Computed values

Calculations on BiAgK2Rb3Sb in R3m, rhombohedral with LDA yield an E_mix (ref. Rb3K2AgSb2 and Rb3K2AgBi2, both R-3m) of 0.590 meV/atom.